Simulation summary

C15H13F (space group Cc) was studied in r2SCAN+rVV10, where its electron mass (along b) equals 2.1 m_e, its electron mass (normal to the bc plane) equals 2.2 m_e and its electron mass (along c) equals 5.9 m_e.